{"compound": "Mn2STe", "space_group": "R-3m", "method": "PBEsol", "length of lattice vector a [Å]": 3.716, "c-axis lattice parameter [Å]": 18.04, "crystallographic density Dx [g/cm³]": 6.223, "average nearest-neighbor distance [Å]": 2.530, "shortest Te–neighbor distance in the first coordination shell [Å]": 2.856, "maximum first-shell Te–neighbour separation r_max [Å]": 2.856}